First-principles data

Crystal & Symmetry & System & Theory & Remark & Energy of formation [eV] \\
\hline
ordered W0.5Mo0.5SSe & No. 187 & neutral selenium on the sulfur site (SeS), vs. pure elements, 24 atoms/cell & PBE+D3(BJ) & - & 0.45 \\
C15 ZrW2 & - & neutral tungsten on the zirconium site (WZr), W-rich case, periodic cell with 24 atoms & PET-OMat-S (machine-learned potential) & - & 1.14 \\
In2AlPAs2 & No. 8 & neutral arsenic-site vacancy (VAs) (next to 1 Al and 3 In), vs. pure elements, 36 atoms/cell & DFT (PBE) & - & 2.61 \\
hexagonal lanthanum oxysulfide & No. 164 & neutral native oxygen interstitial (O(i)), vs. pure elements, 30 atoms/cell & DFT-LDA & doubtful: it includes the strain energy of another functional's geometry & -1.15 \\
Ca2AsCl & No. 156 & neutral calcium-site vacancy (VCa) (4-fold site), biaxially strained by +1.5% in the (0001) plane (ordered-cell indices), supercell of 36 atoms, chemical potentials of the pure elements & PET-OMat-S (machine-learned potential) & - & 4.06 \\
gold(I) sulfide & No. 224 & neutral native sulfur interstitial (S(i)), Au-rich case, periodic cell with 24 atoms & PBEsol+D3 & doubtful: it includes the strain energy of another functional's geometry & 0.65 \\
Sr3Zr3Mg2 & No. 115 & neutral strontium-site vacancy (VSr) (14-fold site), vs. pure elements, 32 atoms/cell & DFT (PBE) & - & 0.40 \\
CdCu3S4 & No. 156 & neutral copper-site vacancy (VCu) (site 2 of 3), vs. pure elements, 32 atoms/cell & PET-OMAD-S (machine-learned potential) & - & 1.83 \\
Re3Ir & No. 139 & neutral iridium-site vacancy (VIr), Re-rich case, periodic cell with 32 atoms & r2SCAN meta-GGA & - & 3.21 \\
TiPt3 & No. 65 & neutral platinum-site vacancy (VPt) (site 2 of 2), (110) biaxial strain ε = -0.5%, 32-atom cell, Pt-rich limit & DFT (PBEsol) & - & 2.08 \\
Hg3STe2 & No. 156 & neutral mercury-site vacancy (VHg) (next to 4 Te), vs. pure elements, 24 atoms/cell & DFT-LDA & doubtful: it includes the strain energy of another functional's geometry & 1.88 \\
indium monotelluride & No. 194 & neutral interstitial oxygen atom (O(i)), Te-rich case, periodic cell with 32 atoms & PBE+D3(BJ) & doubtful & -0.77 \\
ordered Ge0.125Si0.875 & No. 215 & neutral interstitial lithium atom (Li(i)), Si-rich case, periodic cell with 32 atoms & SevenNet-l3i5 (machine-learned potential) & - & 0.02 \\
α-germanium nitride & - & neutral nitrogen-site vacancy (VN) (site 2 of 4), Ge-rich case, periodic cell with 28 atoms & r2SCAN meta-GGA & doubtful: it includes the strain energy of another functional's geometry & 2.86 \\
Re2AlB2 & No. 65 & neutral aluminum-site vacancy (VAl), vs. pure elements, 25 atoms/cell & PET-OMAD-S (machine-learned potential) & - & 1.30 \\
molybdenum ditelluride & - & neutral tellurium-site vacancy (VTe) in a sheet, Mo-rich case, periodic cell with 36 atoms & DFT (PBEsol) & - & 2.10 \\